Simulation summary

[DFT-HSE06] Ga4NP2As (space group No. 6), carbon on the nitrogen site, substitution level 1/4 (remark: doubtful: it includes the strain energy of another functional's geometry): substitution energy = 1.62 eV
[rigid-ion Morse (force field)] Zn4SiGe3O12 (space group No. 146): bulk modulus = 237 GPa
[SOGGA] (0001)-oriented FeRh4Si2 surface (space group No. 166), 13.3 Å thin film (remark: doubtful: it includes the strain energy of another functional's geometry): surface energy = 2.08 J/m²
[TM] In7P2Sb5 (space group P1), S substituting for Sb (site 5 of 5), 1 in 10 (remark: doubtful: it includes the strain energy of another functional's geometry): substitution energy = -0.36 eV